Q: What does GLLB-SC give for HP3-SiS2 (ε = -4.5% along [001], all other strain components zero)?
A: The calculated smallest direct gap is 5.119 eV.

Task: estimate the GGA-PBEsol result for CdCl3 in C2.
Answer: highest zone-centre vibration of the computed cell 288.3 cm⁻¹